- pristine W(110), reaction Hf(NMe2)4 → C8H23HfN4* + H* (by C-H scission; Hf(NMe2)4 = tetrakis(dimethylamido)hafnium) at a full inhibitor layer of bis(dimethylamino)dimethylsilane (bound by SiMe2(NMe2)2 → SiC4H12N* + C2H6N*; 1.3 per nm²), 1.48 nm² supercell: rev-vdW-DF2//r2SCAN+rVV10 (remark: not checked against measurements; the inhibitors move aside, over an unknown barrier) E(adsorbed products) − E(separated reactants) 0.55 eV
- surface reaction CHCHCHCHCCHC(ads) + O(ads) → CCHCHCHCCHC(ads) + OH(ads) on Ru(10-11): optB88-vdW//rev-vdW-DF2 (remark: not checked against measurements) ΔE_rxn (species adsorbed separately) -0.02 eV
- bare Ir(111) surface, reaction MoOCl4 → MoOCl3* + Cl* (dissociative adsorption), 1.02 nm² surface cell: RPBE//r2SCAN+rVV10 (remark: not checked against measurements) reaction energy ΔE, separated reactants → product -0.97 eV
- the reaction TiI4* + H* → TiI3* + HI* on Al-terminated Al3Ti(110): RPBE//rev-vdW-DF2 (remark: this method puts whole depositions too far uphill) ΔE_rxn (species adsorbed separately) 1.06 eV
- bare Cu(111), reaction HfCp(NMe2)3 → C11H22HfN3* + H* (by C-H scission; HfCp(NMe2)3 = (cyclopentadienyl)tris(dimethylamido)hafnium) at a full inhibitor layer of iodoethane (bound by EtI → C2H5* + I*; 2.7 per nm²), 1.48 nm² cell: r2SCAN+rVV10 (remark: not checked against measurements; a product has no bond to the surface, and might desorb; the inhibitors move aside, over an unknown barrier) E(adsorbed products) − E(separated reactants) -0.05 eV
- otherwise H-covered Si(001)-2×1, reaction F* + H* → HF(g) (recombinative desorption) at neighbouring atoms of two dimers in one row (Ge-F and Ge-H), 2.36 nm² cell: HSE06-D3(BJ)//r2SCAN+rVV10 with a ωB97M-V cluster correction (remark: not checked against measurements; a state with two lone dangling bonds may have a lower, spin-polarized form) energy change of reaction up to the adsorbed products 1.78 eV
- borophosphosilicate glass with a 3:2:14 molar ratio of boron to phosphorus to silicon (model composition Si28B6P4O75), reaction Si-O + NH3 → Si-NH2 + H-O of one molecule with one Si-O bond, 3-bond average, typical sites: PBE0-D3(BJ) on r2SCAN+rVV10 geometries (remark: the same calculation in r2SCAN+rVV10 missed its lab check on reaction energies; the glass is a bond-switching model) reaction energy ΔE referenced to the isolated molecule and the bare glass, negative if favorable 0.79 eV
- reaction MoO(EtCp)* → Mo(EtCp)* + O* on Mo(110): r2SCAN+rVV10//rev-vdW-DF2 (remark: this method puts whole depositions too far uphill) ΔE_rxn (species adsorbed separately) -0.01 eV
- Si(111) with one H on each top Si atom, etch step (*Si)SiH(OH)2 → *SiH + Si(OH)2(g) (Si(OH)2 leaving), 1.15 nm² surface cell: ωB97M-V//r2SCAN+rVV10 with a CCSD(T) cluster correction (remark: not checked against measurements) ΔE to the adsorbed final state, prior to desorption 1.42 eV
- amorphous SiO2 (OH/Si = 1/6, modeled as Si36O75H6), reaction Si-O + H2 → Si-H + H-O of one molecule with one Si-O bond, one site chosen for a low-lying TS, d(Si–O) = 1.63 Å, ∠Si–O–Si = 138°, 4 O on the attacked Si, 2 Si on the leaving O: r2SCAN on r2SCAN+rVV10 geometries (remark: the same calculation in r2SCAN+rVV10 missed its lab check on reaction energies; the glass is a bond-switching model) reaction energy ΔE referenced to the isolated molecule and the bare glass, negative if favorable 0.90 eV
- amorphous SiO2 with 4.1 OH/nm², reaction [C4H9O3P]H* + HfCl4 → [C4H9O3P]HfCl3* + HCl at a full inhibitor layer of butylphosphonic acid (bound by BuPO3H2 + OH* → PC4H10O3* + H2O; 3.4 per nm²), 1.45 nm² supercell: ωB97M-V//r2SCAN+rVV10 (remark: not checked against measurements; a chelated product may be lower; one patch of a glass that a learned potential made; the separated products may be too high; the slab has a lower form) net reaction energy with reactants and products at infinite separation -1.07 eV
- amorphous Ta2O5 with 4.7 OH per nm², reaction O-H* + Ru(EtCp)(NC4H4) → O-Ru(EtCp)* + pyrrole (Ru(EtCp)(NC4H4) = (ethylcyclopentadienyl)(pyrrolyl)ruthenium), 1.27 nm² cell: ωB97M-V//r2SCAN+rVV10 (remark: not checked against measurements; one patch of a glass that a learned potential made; the slab has a lower form) E(adsorbed products) − E(separated reactants) -0.96 eV, net reaction energy with reactants and products at infinite separation 0.03 eV, ΔE_r for non-interacting reactants going to non-interacting products, with the surface annealed -0.26 eV, byproduct desorption energy, E_des 0.99 eV
- amorphous Al2O3 with 7.2 OH/nm², reaction [C3H4F3S]* + MoO2Cl2 → Cl* + [C3H4F3S]MoO2Cl at a full inhibitor layer of CF3C2H4SH (bound by CF3C2H4SH + OH* → C3H4SF3* + H2O; 2.7 per nm²), less one molecule per cell,, 1.11 nm² supercell: rev-vdW-DF2//r2SCAN+rVV10 (remark: not checked against measurements; one patch of a glass that a learned potential made; other bonds change too; the slab has a lower form) net reaction energy with reactants and products at infinite separation -0.11 eV
- the reaction CCCHCO* → CHCC* + CO* on Si-terminated CoSi2(111): optB88-vdW//rev-vdW-DF2 (remark: not checked against measurements) ΔE_rxn (species adsorbed separately) -0.15 eV
- loss of one H atom from adsorbed CH3OH to the Co/Si-terminated CoSi(100) surface, leaving CH3O* and H*: r2SCAN+rVV10//rev-vdW-DF2 (remark: not checked against measurements; the energy of spin polarization is rev-vdW-DF2's; the slab's lower magnetic state isn't used) ΔE_rxn (species adsorbed separately) -0.45 eV
- Rh(CH3C(O)CHC(CH2)O)(acac)* → Rh(acac)* + CH3C(O)CHC(CH2)O* on the Rh(211) surface, acac: acetylacetonate: rev-vdW-DF2 (remark: this method puts whole depositions too far uphill) ΔE_rxn (species adsorbed separately) -0.23 eV